crystal & space group & theory & mean distance from the Ag site to its 13 nearest neighbours [Å] \\
\hline
Ag$_{2}$GaAl$_{2}$ & P2/m & DFT-r2SCAN & 3.035 \\